DFT results

mBEEF gives tetragonal Bi2 Cs1 Mg2 Rb1 (P4mm, no. 99) (remark: doubtful: it includes the strain energy of another functional's geometry) an E_form of -0.51 eV atom⁻¹.

GGA-PBEsol predicts that tetragonal Bi1 Pd5 Zn1 (P4/mmm, no. 123) has an E_form of -0.28 eV atom⁻¹.

r²SCAN predicts that triclinic Ru1 S4 W3 (P1̄, no. 2) has a volume of 16.2 A^3/atom.

HSE predicts that hexagonal Mg1 S2 Zr1 (P6₃/mmc, no. 194) has an E_form of -1.63 eV atom⁻¹.

r²SCAN predicts that orthorhombic Au1 O1 S1 Y1 (Cmme, no. 67) (+1% biaxial strain parallel to (001)) (remark: doubtful) has a reciprocal of the direction-averaged inverse hole effective mass of 0.361 m₀.

rev-vdW-DF2 predicts that monoclinic In6 S4 Se2 Te3 (Cm, no. 8) has a ρ_calc of 5.516 g/cm^3, an average distance from each atom to its closest neighbor of 2.652 Å, a cell length a of 21.28 Å, a lattice parameter b of 4.011 Å, a unit-cell parameter c of 9.998 Å and a conventional unit-cell parameter β of 106.7 degrees.

HSE gives hexagonal Ba1 Cu2 Pt3 (P6/mmm, no. 191) an electronic DOS in a window of about ±0.2 eV centered on the Fermi energy of 0.215 states/eV per atom, a G_Hill of 61.57 GPa, a Hill-averaged Young's modulus of 159.4 GPa, a C11 of 216.3 GPa, a C12 of 91.14 GPa and a C13 of 79.26 GPa.

r²SCAN gives cubic As1 Ba4 Se3 (Pm3̄m, no. 221) a Hill-averaged Poisson ratio of 0.279, a longitudinal wave velocity of the polycrystalline aggregate of 3.613 km s⁻¹, a S-wave velocity of the polycrystalline material of 2.001 km s⁻¹ and a θ_D from elastic constants of 199.5 K.

rev-vdW-DF2 gives monoclinic Ag1 P2 S6 W1 (P2/c, no. 13) an E_form of -0.36 eV atom⁻¹.

r²SCAN predicts that orthorhombic Hf1 Ni4 Sc1 Si2 (Amm2, no. 38) has a θ_D from elastic constants of 465.0 K.

HSE gives trigonal Bi1 Ge1 Na1 Te3 (P3m1, no. 156) a volume of 30.9 A^3/atom.

r²SCAN+SOC gives tetragonal Ga8 Pb1 (I4/mmm, no. 139) a computed E_g of 0.00 eV.

PBEsol+D3(BJ) predicts that rhombohedral I2 La2 Pb1 (R3̄m, no. 166) (+0.5% biaxial strain parallel to (001)) (remark: doubtful: the gap is so narrow that the bands may be inverted) has a reciprocal of the direction-averaged inverse hole effective mass of 0.567 m₀.

HSE06+D3 predicts that monoclinic C₄H₉PO₄Te (Pc, no. 7) has a volume of 12.0 A^3/atom.

HSE predicts that orthorhombic Pb3 S1 Te2 (Immm, no. 71) has a cell length a of 4.455 Å, a lattice parameter b of 6.376 Å, a unit-cell parameter c of 13.45 Å, a ρ_calc of 7.899 g/cm^3, an average distance from each atom to its closest neighbor of 3.100 Å and a shortest Pb nearest-neighbour distance of 3.003 Å.

r²SCAN predicts that rhombohedral Al3 Mg2 Rh1 (R3̄m, no. 166) has a cell length a of 5.275 Å, a unit-cell parameter c of 12.44 Å, a ρ_calc of 3.865 g/cm^3, an average distance from each atom to its closest neighbor of 2.706 Å, a shortest Al nearest-neighbour distance of 2.572 Å and a d_max from Al to its first coordination shell of 3.080 Å.

rev-vdW-DF2 gives CGa4Cl6O (R3m) a volume of 25.3 A^3/atom.

TASK predicts that rhombohedral B4 In1 P4 Sb1 (R3m, no. 160) has an electronic DOS in a window of about ±0.2 eV centered on the Fermi energy of 0.141 states/eV per atom.

DFT-LDA gives tetragonal Al2 Co1 Pt3 (P4mm, no. 99) a computed E_g of 0.00 eV.

PET-OMat-S (machine-learned potential) predicts that monoclinic indium germanate (under +3% shear between [001] and [010]) has an E_strained − E_unstrained of 2.339 meV atom⁻¹ and a shear stress of 1.843 GPa.

LAK predicts that monoclinic cobalt phosphorus trisulfide (CoPS₃) (C2/m, no. 12) (remark: doubtful: it includes the strain energy of another functional's geometry) has an E_form of -0.26 eV atom⁻¹.

PBE0 predicts that monoclinic Al1 In1 N8 Sc6 (C2/m, no. 12) has a computed E_g of 2.37 eV.

r²SCAN gives orthorhombic Nb1 O4 V1 (Cmmm, no. 65) a magnetic moment of 0.33 μB per atom.

vdW-DF2 gives orthorhombic Ir4 Ru1 Si5 (Cmmm, no. 65) an electronic DOS in a window of about ±0.2 eV centered on the Fermi energy of 0.332 states/eV per atom.